Calculated properties

oxygen on a monolayer of Al on Ru(0001) by r2SCAN (four layers) → adsorption energy ΔE_O at θ = 1/4 ML -4.67 eV, differential O chemisorption energy (1/4 → 1/2 ML) -4.63 eV, adsorption energy of oxygen on increasing the coverage from 1/2 to 1 ML -4.79 eV, adsorbate-induced work function change at 1/4 ML 0.34 eV
sample 14 of the contact of amorphous Ti0.50Si0.50 on silicon with Si replaced by As at plane 5, site 1 (4 Si neighbours) by r2SCAN meta-GGA → dopant-induced volume change 1.93 Å³, energy remaining after the dopant is removed 0.00053 eV, magnitude of the volume change remaining once the dopant is removed 0.12 Å³
wide sample 7 of the contact of amorphous Ti0.50Si0.50 on silicon with Si replaced by S at plane 4, site 8 (4 Si neighbours) by a tunnelling model on HSE06 + spin-orbit coupling → log10(contact resistivity in ohm-cm²) -9.35
Σ5(210) grain boundary in molybdenum with carbon replacing the host atom at the small-volume site by r2SCAN (on a learned potential's structure, mesh ang: 32) → ΔE_seg per defect -2.41 eV